GGA-PBE gives neutral interstitial nitrogen in boron nitride (BN) (F-43m, no. 216) (32-atom cell) a net magnetic moment of the simulation cell (spin only) of 1 Bohr magnetons and a max. atomic spin moment ms of 0.174 Bohr magnetons.
GGA-PBEsol predicts that N substituting for O in α-quartz SiO2 (P3221) (5.56% N) has a unit-cell edge length a of 4.952 Å, a c of 5.448 Å, a mean distance between the dopant and its 2 nearest neighbours of 1.707 Å and a change in cell volume per atom of 0.671 %.
HSE gives TaNbAs2 (Imm2, no. 44) a calculated electronic band gap of 0.00 eV.
GGA-PBE gives the (11-20) facet of CdHgSTe (P3m1, no. 156) (8.7 Å film) (remark: doubtful: it includes the strain energy of another functional's geometry) a surface energy σ of 0.08 J/m2.
PET-OMat-S (machine-learned potential) gives a neutral V vacancy in VCoNiSi3 (R3m) (24-atom cell, from the pure elements) a defect formation enthalpy ΔHf of 1.96 eV.
GGA-PBEsol predicts that the (110) surface of MnFe2Co (P4mm) (4.0 Å film) has an average DOS within approximately ±0.2 eV of the Fermi level of 1.079 states/eV per atom, a near-EF spin polarization of -54.24 % and a max. atomic spin moment ms of 3.657 Bohr magnetons.
RPBE predicts that VPtSi (F-43m, no. 216) has a magnetization M of 0.33 μ_B/atom.
HSE06@PBE gives the (0001) facet of β-silicon nitride (P6_3/m, no. 176) (7.3 Å film) a CBM depth below vacuum of 3.34 eV. Measurements on Si3N4 (amorphous) find an electron affinity of 2.1 eV.
GGA-PBEsol gives Sc3In2N5 (C2/m, no. 12) (remark: doubtful) a directional harmonic mean hole mass ⟨1/mh*⟩⁻¹ of 0.776 mₑ.
PBE+D3(BJ) gives W4S7Se (Pm, no. 6) a unit-cell edge length a of 5.485 Å, a b-axis lattice constant of 3.168 Å, a c of 12.23 Å and a lattice angle β of the conventional cell of 90.02 °.
MACE-MPA-0 (machine-learned potential) predicts that Fe2Co2PtNi (Amm2, no. 38) (remark: without LO-TO splitting) has a highest optical phonon frequency at Γ of 233 1/cm.
GGA-PBEsol gives the (110) facet of L10 TiGa (9.8 Å film) a surface energy σ of 1.64 J/m2.